| Crystal | Symmetry | Method | Polycrystalline transverse sound velocity [km/s] | θ_D from the mean sound velocity [K] |
|---|---|---|---|---|
| Hf2ZrTi3Nb3Ga3 | Cmm2 | PET-OMAD-S (machine-learned potential) | 1.728 | 224.5 |
| SrCa2SSe2 | Immm | PBEsol | 2.981 | 333.1 |
| Li4HfPtO6 | C2 | PBEsol | 2.727 | 426.8 |
| Rb3LuBr4Cl2 | P-1 | PBEsol | 1.202 | 120.6 |
| V10CrMo | C2/m | MACE-MPA-0 (machine-learned potential) | 2.493 | 354.3 |
| K4PdPtS4 | Cm | revPBE0 | 1.937 | 218.3 |
| AlNbO4 | Cmmm | PBEsol | 4.904 | 746.7 |
| Cd4Hg2Se2Te3S | C2 | SevenNet-0+D3(BJ) (machine-learned potential) | 1.142 | 122.5 |
| PtCu3 | I4/mmm | r2SCAN | 2.182 | 314.6 |
| BaLuAgSe3 | Cmcm | PBEsol | 1.944 | 219.4 |
| MgBeSi2P4 | I-4 | PBEsol | 4.394 | 549.7 |
| Zn3AsBrCl2 | Pm | PET-OMAD-S (machine-learned potential) | 1.836 | 208.3 |